Calculated properties

Within TASK, LaH2Br in R-3m (+2.25% shear strain between [11-20] and [0001]) is found to have a calculated minimum direct band gap of 3.866 eV. HfZrS₂Se₂ in P2/m, monoclinic was studied in HSEsol, where its calculated minimum direct band gap equals 1.299 eV. LiH₃NBr in P2₁, monoclinic was studied in HSE06, where its calculated minimum direct band gap equals 5.732 eV. Cd3MgS2Se2 in Cmmm (-0.5% uniaxial strain along [010]) was studied in SCAN (remark: doubtful: the gap is so narrow that the bands may be crossed or inverted), where its calculated minimum direct band gap equals 0.106 eV. C₄H₆N₁₀ in P2₁/c, monoclinic was studied in EV93, where its calculated minimum direct band gap equals 1.592 eV. MgMoN₂ in P6₃/mmc, hexagonal (biaxial ε∥ = -1.5%, (0001) plane) was studied in GW (G0W0@PBEsol), where its calculated minimum direct band gap equals 2.307 eV. CH₈AsN₃O₄ in P2₁/c, monoclinic was studied in HSE06+D3, where its calculated minimum direct band gap equals 5.775 eV. CaAl₂P₂ in P6₃/mmc, hexagonal was studied in HSE06, where its calculated minimum direct band gap equals 2.521 eV. Hf₂ZrSe₄Te₂ in Cm, monoclinic was studied in HSE06+D3(BJ), where its calculated minimum direct band gap equals 0.629 eV. yttrium(III) selenide (Y₂Se₃) in P3̄m1, trigonal was studied in HISS, where its calculated minimum direct band gap equals 2.658 eV, its directionally averaged hole effective mass (harmonic mean) equals 0.300 m₀ and its median of the optical transition energies equals 5.583 eV. Al₂Sn₂O₇ in C2/c, monoclinic was studied in HSE06, where its calculated minimum direct band gap equals 3.944 eV. Within HSE12, Pb2Cd2SSe3 in P3m1 is found to have a calculated minimum direct band gap of 2.384 eV. Within HSE06, PdSeBr in C2/m, monoclinic (in the PdSBr lattice) is found to have a calculated minimum direct band gap of 1.907 eV. Within HSE06+D3, C₆H₈B₂Te₄ in P1̄, triclinic (at 2 GPa) is found to have a calculated minimum direct band gap of 1.921 eV. Within evGW@r2SCAN, PtSeO₄ in Cmcm, orthorhombic (at 2.5 GPa) is found to have a calculated minimum direct band gap of 1.720 eV. SnGeSi₈ in Imm2, orthorhombic was studied in HSE06, where its calculated minimum direct band gap equals 0.819 eV.